Simulation summary

Ag12AuSn3 [Amm2, orthorhombic], substitutional Ga impurity at the Sn site (site 1 of 2), 1 of 6 replaced by DFT-LDA → electronic DOS in a window of about ±0.4 eV centered on the Fermi energy 0.297 states/eV per atom
yttrium hexaboride [Pm-3m, cubic], substitutional Er impurity at the Y site, 1 of 4 replaced by DFT (PBEsol) → electronic DOS in a window of about ±0.4 eV centered on the Fermi energy 0.311 states/eV per atom, spin polarization P close to the Fermi level -64.95 %, M_tot per cell 2.185 Bohr magnetons, max. atomic spin moment ms 2.294 Bohr magnetons
Sr2AuZn3 [Fmmm], neutral Au vacancy, 36-atom cell by hybrid DFT (HSE06) → electronic DOS in a window of about ±0.4 eV centered on the Fermi energy 0.527 states/eV per atom
Co3Fe3Hf4Mn2 [P-1, triclinic] by BEEF-vdW → electronic DOS in a window of about ±0.4 eV centered on the Fermi energy 1.112 states/eV per atom, spin polarization P close to the Fermi level -7.88 %, max. atomic spin moment ms 1.863 Bohr magnetons
SrTiPt2Al [I-4m2], Sn substituting for Al, 1 in 5 by DFT (PBEsol) → electronic DOS in a window of about ±0.4 eV centered on the Fermi energy 0.865 states/eV per atom
Ir7Ru9 [P3m1, trigonal], substitutional Ag impurity at the Ru site (site 1 of 9), 11.1% Ag doping by DFT-LDA → electronic DOS in a window of about ±0.4 eV centered on the Fermi energy 0.946 states/eV per atom
Cu6O8Sc [Fm-3m, cubic] by EV93 → electronic DOS in a window of about ±0.4 eV centered on the Fermi energy 0.433 states/eV per atom
Hf2In3Mg [P4/mmm, tetragonal] by WC → electronic DOS in a window of about ±0.4 eV centered on the Fermi energy 0.549 states/eV per atom
CGe2Si [Pm, monoclinic], neutral C vacancy (site 1 of 3), 24-atom host supercell by DFT (PBEsol) → electronic DOS in a window of about ±0.4 eV centered on the Fermi energy 0.176 states/eV per atom
Ag3Au8In2 [Cmmm, orthorhombic], substitutional Al impurity at the In site, 1 of 4 replaced by r²SCAN+SOC → electronic DOS in a window of about ±0.4 eV centered on the Fermi energy 0.308 states/eV per atom
Ag6CaLa2 [P6/mmm, hexagonal], neutral Ag self-interstitial, 27-atom host supercell by DFT (PBEsol) → electronic DOS in a window of about ±0.4 eV centered on the Fermi energy 0.666 states/eV per atom
GeLaNNi2 [C2/c, monoclinic], neutral Ge vacancy, 30-atom host supercell by GAM → electronic DOS in a window of about ±0.4 eV centered on the Fermi energy 0.730 states/eV per atom